Simulation summary

Compound	Space group	System	Functional	Remark	Result
GeBiSbSe4	R3m	-	TPSS	doubtful	density of states within about 0.2 eV of the Fermi energy 0.269 states/eV per atom
rock salt LaAs	Fm-3m	-3.6% biaxial strain in the (001) plane	DFT (PBE)	without LO-TO splitting	top zone-centre optical mode 160 1/cm